Calculated properties

At the r2SCAN level, an O atom (bonded to 1 Ga and 2 Zn; 3.55 Å from the defect) at an O vacancy (charge 0; the missing O was bonded to 3 Ga; nearest metals Ga at 1.5 Å, Ga at 1.6 Å, Ga at 2.3 Å, Ga at 3.4 Å and Ga at 3.4 Å) in amorphous GaZnO_x (Ga/Zn = 5/1) (remark: such values missed their lab check; a learned potential made the glass) shows a ¹⁷O quadrupole coupling constant (C_Q) of 5.22 MHz and an asymmetry parameter of the nuclear quadrupole interaction of 0.38.

At the LAK on r2SCAN geometries level, an O atom (bonded to 4 In at 2.13 to 2.23 Å) in a-In2O3 (undefected host, quenched structure no. 7) (remark: such values missed their lab check; a learned potential made the glass) shows a ¹⁷O quadrupole coupling constant (C_Q) of 1.18 MHz.

According to HSE06 on r2SCAN geometries, an O atom (bonded to 1 In and 2 Ga; 3.64 Å from the defect) at interstitial H (charge -1; as H on metal; nearest metals Zn at 1.6 Å, Zn at 1.8 Å, Zn at 3.0 Å, Zn at 3.6 Å and Ga at 3.7 Å) in amorphous multicomponent oxide with In, Ga and Zn cations in a mole ratio of 3:1:2 (remark: such values missed their lab check; a learned potential made the glass; usually not the lowest form at this charge; includes a lasting rearrangement of the glass) has a ¹⁷O quadrupole coupling constant (C_Q) of 5.82 MHz.

According to HSE06 on r2SCAN geometries, an O atom (neighbours In at 2.11 Å (which has 5 O), In at 2.11 Å (5 O), In at 2.12 Å (5 O); 2.59 Å from the defect) at an O vacancy (charge +2; the missing O was bonded to 4 In; nearest metals In at 2.3 Å, In at 2.5 Å, In at 2.6 Å, Zn at 3.2 Å and In at 3.4 Å) in amorphous In-Ga-Zn oxide (In:Ga:Zn = 4:2:3) (remark: such values missed their lab check; a learned potential made the glass) has a ¹⁷O quadrupole coupling constant (C_Q) of 5.82 MHz and an asymmetry parameter of the nuclear quadrupole interaction of 0.37.

According to HSE06 on r2SCAN geometries, an O atom (bonded to 1 In and 2 Zn; 3.63 Å from the defect) at an O vacancy (charge +2; the missing O was bonded to 2 In, 1 Ga and 1 Zn; nearest metals In at 2.3 Å, Zn at 2.5 Å, Ga at 2.8 Å, In at 2.8 Å and Ga at 3.0 Å) in amorphous multicomponent oxide with In, Ga and Zn cations in a mole ratio of 1:1:2 (remark: such values missed their lab check; a learned potential made the glass) has a ¹⁷O quadrupole coupling constant (C_Q) of 4.36 MHz.

According to LAK on r2SCAN geometries, an O atom (bonded to 1 In and 2 Ga at 1.83 to 2.08 Å) in amorphous InGaO_x (In/Ga = 1/2) (undefected host, quenched structure no. 6) (remark: such values missed their lab check; a learned potential made the glass) has a ¹⁷O quadrupole coupling constant (C_Q) of 5.29 MHz.

At the HSE06 on r2SCAN geometries level, an O atom (bonded to 3 Ga; 3.28 Å from the defect) at an O vacancy (charge +2; the missing O was bonded to 2 Ga and 1 Zn; nearest metals Zn at 2.0 Å, Ga at 2.2 Å, Ga at 2.9 Å, Zn at 3.3 Å and Ga at 3.5 Å) in amorphous GaZnO_x (Ga/Zn = 1/1) (remark: such values missed their lab check; a learned potential made the glass) shows a ¹⁷O quadrupole coupling constant (C_Q) of 6.27 MHz.

At the r2SCAN level, an O atom (bonded to 3 In; 2.91 Å from the defect) at an O vacancy (charge 0; the missing O was bonded to 4 In; nearest metals In at 1.9 Å, In at 2.3 Å, In at 2.6 Å, In at 2.6 Å and In at 2.8 Å) in amorphous multicomponent oxide with In, Ga and Zn cations in a mole ratio of 3:1:1 (remark: such values missed their lab check; a learned potential made the glass; it may ionize in a larger cell) shows a ¹⁷O quadrupole coupling constant (C_Q) of 6.23 MHz and an asymmetry parameter of the nuclear quadrupole interaction of 0.39.

According to r2SCAN, an O atom (bonded to 2 In and 1 Ga; 3.74 Å from the defect) at an O vacancy holding one H (charge -1; as H on metal; the missing O was bonded to 3 In; nearest metals In at 1.9 Å, In at 2.0 Å, In at 2.4 Å, In at 3.0 Å and Ga at 3.5 Å) in amorphous In-Ga-Zn oxide (In:Ga:Zn = 3:2:1) (remark: such values missed their lab check; a learned potential made the glass; metals trap two of the electrons, and in HSE06 such forms are almost never as stable as charge +1; the sign means little, as η is near 1) has a ¹⁷O quadrupole coupling constant (C_Q) of 5.42 MHz and an asymmetry parameter of the nuclear quadrupole interaction of 0.92.

At the LAK on r2SCAN geometries level, an O atom (bonded to 2 Ga and 2 Zn at 1.86 to 2.37 Å) in amorphous GaZnO_x (Ga/Zn = 1/2) (undefected host, quenched structure no. 3) (remark: such values missed their lab check; a learned potential made the glass) shows a ¹⁷O quadrupole coupling constant (C_Q) of 3.54 MHz.

At the r2SCAN level, an O atom (bonded to 1 In and 3 Zn; 2.59 Å from the defect) at an O vacancy with one H 3.4 Å away (charge -1; as H on metal; the missing O was bonded to 3 In and 1 Zn; the metals nearest to the vacant site are In at 1.7 Å, Zn at 2.0 Å, Zn at 2.2 Å, Zn at 2.7 Å and Zn at 3.0 Å) in amorphous InZnO_x (In/Zn = 1/3) (remark: such values missed their lab check; a learned potential made the glass; it may ionize in a larger cell; metals trap two of the electrons, and in HSE06 such forms are almost never as stable as charge +1) shows a ¹⁷O quadrupole coupling constant (C_Q) of 3.57 MHz and an asymmetry parameter of the nuclear quadrupole interaction of 0.34.

At the r2SCAN level, an O atom (bonded to 3 Ga; 2.65 Å from the defect) at an O vacancy (charge 0; the missing O was bonded to 1 In and 2 Ga; nearest metals Ga at 1.6 Å, Ga at 2.1 Å, In at 2.2 Å, Ga at 3.0 Å and Ga at 3.3 Å) in amorphous InGaO_x (In/Ga = 1/5) (remark: such values missed their lab check; a learned potential made the glass) shows a ¹⁷O quadrupole coupling constant (C_Q) of 5.81 MHz and an asymmetry parameter of the nuclear quadrupole interaction of 0.25.